Simulation summary

[HSE06] Ti3Pt2PdZn2Al (Amm2, #38), V_Pt[0], 27-atom supercell: density of states within about 0.4 eV of the Fermi energy = 0.543 states/eV per atom